First-principles data

Mg7Y3Ru (P63/mmc, no. 194), substitutional Ta impurity at the Y site, 1/12 substitution / mBEEF / electronic density of states near the Fermi level (within about 0.4 eV): 0.616 states/eV per atom
WPt6Cu (P4/mmm, no. 123), substitutional Ni impurity at the Cu site, 1/4 substitution / HSEsol / electronic density of states near the Fermi level (within about 0.4 eV): 0.465 states/eV per atom / DOS spin polarization near EF: -4.88 % / total spin moment per cell: 1.224 Bohr magnetons / largest atomic spin magnetic moment: 0.998 Bohr magnetons
Ti3VN4 (Cmmm, no. 65), substitutional Nb impurity at the vanadium site, 1/4 substitution / HSE06 / electronic density of states near the Fermi level (within about 0.4 eV): 0.329 states/eV per atom
Y2RuPt3Ga4 (P-4m2, no. 115), neutral Y interstitial, 30-atom host supercell / PBEsol / electronic density of states near the Fermi level (within about 0.4 eV): 0.454 states/eV per atom
Sc2PdAg (Fm-3m, no. 225) / PBEsol / electronic density of states near the Fermi level (within about 0.4 eV): 0.827 states/eV per atom
La2CoPdC (P4/mmm, no. 123) / PBEsol / electronic density of states near the Fermi level (within about 0.4 eV): 0.550 states/eV per atom
ScNi4Au (F-43m) / HSE06 / electronic density of states near the Fermi level (within about 0.4 eV): 0.512 states/eV per atom
Mn5Ni (P-62m, no. 189), substitutional Al impurity at the Ni site, 25% Al doping / HSE12s (remark: doubtful: the cell isn't fully relaxed) / electronic density of states near the Fermi level (within about 0.4 eV): 0.539 states/eV per atom